{"formula": "orthorhombic ordered Mg0.5Zn0.5O", "sg": "#26", "case": "lanthanum on the zinc site (La_Zn), ordered alloy", "xc": "HSE06 + a hydrogenic model with r²SCAN's band mass", "remark": "less sure for a partly filled d or f shell; the host's gap may be too narrow; this method missed its lab check", "trap level Et − Ev (0/+) [eV]": 3.78, "donor ionization energy (0/+) [eV]": 0.08}
{"formula": "Ge", "case": "sodium at a substitutional site (Na_Ge), q = -3, off-site relaxation to a geometry resembling Na_i + neighboring vacancy, w/o free-carrier scattering", "xc": "PBEsol (partly with r²SCAN force constants) + T-matrix and Boltzmann transport", "remark": "the same calculation in r2SCAN missed its lab check on dopants that give free carriers; from a small supercell, whose images affect the defect strongly; the host's gap nearly or wholly closes in this functional; rough, as an atom is too loosely held to be harmonic; sensitive to a small gap between the defect's levels", "concentration of defects at which the phonon thermal conductivity at 300 K falls by 10% [per cm³]": 3.3e+18, "concentration of defects at which the phonon thermal conductivity at 300 K falls by 50% [per cm³]": 5.3e+19}
{"formula": "bare ZnO(10-10) in the wurtzite structure", "case": "ordered monolayer of the sulfonic acid C10H5F17O3S (R-SO3H → RSO3* + H*, R = 1H,1H,2H,2H-perfluorodecyl, H* on a surface anion), Γ = 2.39 molecules nm⁻², 2/cell", "xc": "rev-vdW-DF2", "remark": "not checked against measurements", "monolayer formation energy per molecule from the uncoated substrate and the vapor (negative values favorable) [eV]": -3.30, "area-normalised energy of reaction between the uncoated substrate and the vapour (negative when exothermic) [eV/nm²]": -7.9}
{"formula": "diamond cubic Si", "sg": "Fd-3m", "case": "Al on Si's site next to interstitial Li, charge 0, C3v symmetry, atom: the defect's Li, with 1 Al and 9 Si as neighbours", "xc": "r2SCAN", "Einstein wavenumber ν̃_E in the stiffest direction with the remaining atoms held fixed [cm-1]": 410, "second-highest vibrational wavenumber from the single-atom partial Hessian (all other atoms frozen) [cm-1]": 380, "Einstein wavenumber along the softest principal axis (all other atoms fixed) [cm-1]": 377}
{"formula": "conversion of surface-bound NiCl2 and BH2 into surface-bound NiCl and BH2Cl on Ni(111)", "xc": "optB88-vdW//rev-vdW-DF2", "remark": "this method puts whole depositions too far uphill", "ΔE of reaction with adsorbates at infinite separation [eV]": 0.49}
{"formula": "C-doped AlAs (F-43m, 6.25% of As sites substituted, 1.4×10²¹ cm⁻³)", "case": "periodic charge-neutral doping, pristine r2SCAN lattice constants, SOC not included", "xc": "r2SCAN", "remark": "not checked against measurements", "dopant-induced shift of the lowest CBM sublevel [eV]": -0.015, "spectral weight of the lowest CBM-derived level [%]": 66, "doping-induced energy shift of the second level from the bottom of the split CB edge manifold [eV]": 0.122, "spectral weight (split conduction band edge, 2nd-lowest level) [%]": 25, "dopant-induced energy shift of the third-lowest level arising from conduction-band-edge splitting [eV]": 0.691, "spectral weight of the third-lowest level into which the conduction band edge splits [%]": 8}
{"formula": "oxidation of the Si-H bond of SiH(NH2)2-H by the HO2⁻ anion in aqueous solution, SiH(NH2)2-H modelling H-rich nitride or polysilazane", "case": "3 additional explicit water molecules, 1 M etchant, stepwise oxidation", "xc": "ωB97M-V/SMD//B3LYP-D4", "remark": "this method missed its lab check", "Gibbs free energy of the reactant complex relative to the separated reactants at 25 °C [kJ/mol]": 16.3, "relative Gibbs energy of TS1 (Si-O bond forming and H transfer, 25 °C, separated reactants taken as zero) [kJ/mol]": 40.1, "ΔG(INT1, adduct) at 25 °C relative to separated reactants [kJ/mol]": 22.9, "G(TS2) − G(separated reactants) for H transfer at 25 °C [kJ/mol]": 29.0, "G(INT2, adduct) − G(separated reactants) at 25 °C [kJ/mol]": -4.0, "free-energy change from the separated reactants to the third transition state at 25 °C (formation of the Si-O bond and transfer of 2 H) [kJ/mol]": 61.7}
{"formula": "tetragonal rutile SnO2", "case": "vacancy-tantalum pair (V_Sn–Ta_Sn), charge -2, spin 1/2, about C1 symmetry, nucleus: Sn with 6 O at 2.05 to 2.08 Å, 3.98 Å from the atom with the most spin", "xc": "HSE06", "remark": "the isotropic part lacks core polarization", "smallest-magnitude principal value of the ¹¹⁹Sn hyperfine tensor [MHz]": 20.9, "intermediate-magnitude principal value of the ¹¹⁹Sn hyperfine tensor [MHz]": 21.6, "tin-119 hyperfine tensor eigenvalue with the largest absolute value [MHz]": 21.8}
{"formula": "clean RuAl(110)", "case": "ordered monolayer of the carboxylic acid C8H8O2 (R-COOH → RCOO* + ½ H2, R = benzyl), Γ = 3.99 molecules nm⁻², 2/cell", "xc": "optB88-vdW on rev-vdW-DF2 geometries", "remark": "this kind of calculation missed its lab check; r2SCAN+rVV10's magnetism here may be an artefact; such changes were mostly too negative; noisy by about 0.05 eV", "work function shift ΔΦ on coating [eV]": -1.14}
{"formula": "clean Cu(110)", "case": "ordered monolayer of the carboxylic acid C13H26O2 (R-COOH → RCOO* + ½ H2, R = dodecyl), Γ = 5.58 molecules nm⁻², 1/cell", "xc": "r²SCAN+rVV10 on rev-vdW-DF2 geometries", "remark": "this kind of calculation missed its lab check; such changes were mostly too negative; a thicker slab binds a little more weakly", "work function shift ΔΦ on coating [eV]": -0.05}
{"formula": "EtCpH adsorbed on Al-terminated Ni2Al3(10-11)", "case": "EtCpH: 1-ethylcyclopentadiene", "xc": "rev-vdW-DF2", "remark": "this method missed its lab check", "adsorption energy E_ads (negative = bound) [eV]": -1.99, "reaction energy of formation from gaseous CH4 and gaseous H2 [eV]": 5.11}
{"formula": "reaction Rh(EtCp)(CO)2* → Rh(EtCp)(CO)* + CO* on Rh(111) precovered with 5.7 NH per nm²", "case": "supercell area of 1.57 nm²", "xc": "harmonic transition-state theory on r²SCAN+rVV10//rev-vdW-DF2", "remark": "the same calculation in rev-vdW-DF2 missed its lab check on clean surfaces' barriers; the slab's lower magnetic state isn't used; may be too fast, as any rise to the separated fragments isn't counted", "log10 of the forward rate coefficient in s⁻¹ at 200 °C": 11.3, "log10 of the forward rate coefficient in s⁻¹ at 300 °C": 11.6, "log10 of the forward rate coefficient in s⁻¹ at 400 °C": 11.8, "log10 of the reactive sticking coefficient at 300 °C, neglecting site blocking by the layer": 0.0}
{"formula": "gas-phase formation of SiI2(OCH3)2 and CH3OH from SiI(OCH3)3 and HI by protonolysis", "xc": "transition-state theory with Eckart tunneling on ωB97M-V//ωB97X-D3(BJ)", "remark": "this method missed its lab check on rates", "log10 of the high-pressure-limit rate constant (cm³ molecule⁻¹ s⁻¹) at 100 °C": -26.2, "log10 of the high-pressure-limit rate constant (cm³ molecule⁻¹ s⁻¹) at 200 °C": -23.7, "log10 of the high-pressure-limit rate constant (cm³ molecule⁻¹ s⁻¹) at 300 °C": -21.9, "log10 of the high-pressure-limit rate constant (cm³ molecule⁻¹ s⁻¹) at 400 °C": -20.7}
{"formula": "gas-phase dissociation PH(NEt2)2 → P(NEt2)2 + H", "xc": "ωB97M-V//ωB97X-D3(BJ)", "remark": "not checked against measurements", "bond dissociation energy at 0 K [eV]": 3.20}
{"formula": "amorphous InGaZnO_x (In/Ga/Zn molar ratio 2/3/1)", "case": "O atom (bonded to 2 In and 1 Ga; to 3 In and 1 Ga without the defect; 2.51 Å from the defect) at interstitial H (charge -1; as a hydroxyl; nearest metals Ga at 2.4 Å, Ga at 2.5 Å, In at 2.6 Å, Ga at 2.7 Å and In at 2.9 Å)", "xc": "LAK on r²SCAN geometries", "remark": "such values missed their lab check; a learned potential made the glass; it may ionize in a larger cell; metals trap two of the electrons, and in HSE06 such forms are almost never as stable as charge +1", "electric quadrupole coupling constant C_Q of the O-17 nucleus [MHz]": 4.95}
{"formula": "hydroxylated α-Al2O3(0001), with 15.3 bridging OH per nm²", "case": "N atom (in a molecule with no bond to the surface; bonded to 2 C) of intact adsorbed 1,2,4-triazole, coverage 0.73 per nm²", "xc": "HSE06 ΔSCF on r²SCAN+rVV10 geometries", "remark": "not checked against measurements", "core-level N 1s binding-energy shift (relative to N bonded to 2 C in gaseous triazole) [eV]": -1.35}
{"formula": "a bilayer of GaSe-type GaInS2 (S-Ga-In-S from the bottom) on SnS2 in AbC BccB stacking", "case": "sites lettered from the bottom, anions in capitals, strained to a common lattice", "xc": "HSE06 on r²SCAN+rVV10 geometries", "remark": "not checked against measurements", "VBM energy at 0.28 of the way from Γ to K, with the vacuum level above the slab set to zero [eV]": -7.123, "layer 1 contribution to the VBM (layers counted from the bottom) [%]": 7, "layer 2 contribution to the VBM (layers counted from the bottom) [%]": 93, "EC(M) − E_vac,top [eV]": -5.443, "fraction of the CBM probability density in layer 1 from the bottom [%]": 98, "fraction of the CBM probability density in layer 2 from the bottom [%]": 2}
{"formula": "(10-10) facet of LaCl3", "case": "reaction La* + Cl* + H(Me2amd)(g) → La(Me2amd)* + HCl(g) (Me2amd = N,N'-dimethylacetamidinate) at a top La atom (originally bonded to 8 Cl), 1.96 nm² supercell", "xc": "r²SCAN+rVV10", "remark": "not checked against measurements", "reaction energy ΔE for taking up the ligand [eV]": 0.53}
{"formula": "amorphous InGaZnO_x (In/Ga/Zn molar ratio 2/1/1)", "case": "In atom (bonded to 5 O and 1 H; to 5 O without the defect; 2.30 Å from the defect) at an O vacancy holding one H (charge -1; as H on metal; the missing O was bonded to 1 In, 1 Ga and 1 Zn; nearest metals Ga at 1.5 Å, In at 1.9 Å, Zn at 2.4 Å, Ga at 3.4 Å and Ga at 3.6 Å)", "xc": "r2SCAN", "remark": "not checked against measurements; a learned potential made the glass; it may ionize in a larger cell; metals trap two of the electrons, and in HSE06 such forms are almost never as stable as charge +1; without the cell's charged background, about 0.2 eV higher per unit of positive charge; with the core hole its sign may differ", "ΔEB(In 1s, initial state) with respect to the pristine-film In average [eV]": 0.02, "In 1s binding energy shift without final-state effects, relative to the same atom in the absence of the defect [eV]": 0.03}
{"formula": "m-HfO2", "case": "oxygen–hafnium divacancy (V_O–V_Hf), 3-coordinate O site, mean O–Hf bond length 2.08 Å, spin-only moments 2 μB (charge +2) and 1 μB (charge +1)", "xc": "HSE06", "remark": "the host also self-traps holes; such energies were too low in their lab check", "vertical excitation energy from the VBM to the defect level, initial charge state +2 [eV]": 2.17}
{"formula": "wet-etch step in which aqueous NH2O⁻ breaks the Ge-Si bond of the SiGe cluster model Ge(SiH3)3-SiH3", "case": "direct mechanism with no adduct intermediate, 3 additional explicit waters, etchant concentration 1 mol/L", "xc": "r²SCAN-D4/SMD//B3LYP-D4", "remark": "this method missed its lab check; rough, as its top isn't a saddle; ωB97M-V's barriers for Ge and SiGe are far above those from measured etch rates", "effective activation Gibbs energy at 25 °C (maximum rise above the lowest preceding minimum, reactants included) [kJ/mol]": 150.8, "log10 of the Eyring rate constant per bond (s⁻¹) at 25 °C and 1 M etchant": -13.6}
{"formula": "amorphous InGaZnO_x (In/Ga/Zn molar ratio 3/1/2)", "case": "In atom (bonded to 6 O; 2.58 Å from the defect) at an O vacancy with one H 2.1 Å away (charge -1; as H on metal; the missing O was bonded to 3 In; the metals nearest to the vacant site are In at 1.8 Å, In at 2.1 Å, In at 2.5 Å, In at 3.7 Å and In at 3.7 Å)", "xc": "r2SCAN", "remark": "not checked against measurements; a learned potential made the glass; the structure isn't a minimum in HSE06; it may ionize in a larger cell; metals trap two of the electrons, and in HSE06 such forms are almost never as stable as charge +1; without the cell's charged background, about 0.2 eV higher per unit of positive charge; with the core hole its sign may differ", "ΔEB(In 1s, initial state) with respect to the pristine-film In average [eV]": 0.20, "In 1s binding energy shift without final-state effects, relative to the same atom in the absence of the defect [eV]": 0.23}
{"formula": "non-crystalline Ga-Zn oxide of metal composition Ga:Zn = 5:1", "case": "O atom (bonded to 2 Ga and 1 Zn; to 3 Ga without the defect; 2.69 Å from the defect) at interstitial H (charge -1; as H on metal; nearest metals Ga at 1.6 Å, Ga at 2.7 Å, Ga at 3.2 Å, Ga at 3.2 Å and Zn at 3.4 Å)", "xc": "r2SCAN", "remark": "such values missed their lab check; a learned potential made the glass; usually not the lowest form at this charge; includes a lasting rearrangement of the glass", "electric quadrupole coupling constant C_Q of the O-17 nucleus [MHz]": 4.37, "quadrupolar asymmetry parameter ηQ": 0.13}
{"formula": "non-crystalline In-Zn oxide of metal composition In:Zn = 2:1", "case": "In atom (bonded to 5 O; 2.74 Å from the defect) at interstitial H (charge -1; as a hydroxyl; nearest metals Zn at 2.1 Å, Zn at 2.4 Å, In at 2.7 Å, In at 2.8 Å and In at 2.9 Å)", "xc": "HSE06 on r²SCAN geometries", "remark": "such values missed their lab check, which had only other elements; a learned potential made the glass; it may ionize in a larger cell; metals trap two of the electrons, and in HSE06 such forms are almost never as stable as charge +1", "¹¹⁵In nuclear quadrupole coupling constant (C_Q) [MHz]": -257}